Ba1 Co1 O3 (space group R-3m, rhombohedral), neutral interstitial O (O_i), supercell size: 30 atoms; r2SCAN; spin polarisation near the Fermi level -89.29 %; net spin moment of the cell 6 μB; largest spin moment on one atom 0.807 μB
I3 Ni1 (space group R-3, rhombohedral); rVV10; spin polarisation near the Fermi level 88.47 %; largest spin moment on one atom 0.692 μB
Ba2TaNbO6 (space group Fm-3m), Fe substituting for Ta, 1 in 4; PBEsol; spin polarisation near the Fermi level -15.91 %; largest spin moment on one atom 3.334 μB
Au3 Bi1 Ca2 (space group P6/mmm, hexagonal), Ti replacing Ca (Ti_Ca) (next to 12 Au and 2 Ca), substituted fraction x = 1/12; r2SCAN; spin polarisation near the Fermi level 2.42 %; largest spin moment on one atom 1.217 μB
Fe1 In2 O4 (space group I41/amd, tetragonal), neutral missing Fe atom (v_Fe), supercell size: 28 atoms; r2SCAN; spin polarisation near the Fermi level -98.46 %; net spin moment of the cell 14 μB; largest spin moment on one atom 3.882 μB
Co1 Pt3(110) (space group Pmmm, orthorhombic), 6.6 Å thick film; PBEsol (remark: doubtful); spin polarisation near the Fermi level -35.35 %
Co2 Pt1 Rh1(100) (space group I-4m2, tetragonal), 5.5 Å thick film; r²SCAN+rVV10 (remark: doubtful); spin polarisation near the Fermi level -48.07 %
Al2 Co9 V1 (space group P4/mmm, tetragonal), neutral antisite Al on the vanadium sublattice (Al_V), supercell size: 48 atoms; PBEsol (remark: doubtful: the cells may be in different spin or electronic states, so their differences needn't come from the stated change); spin polarisation near the Fermi level -49.61 %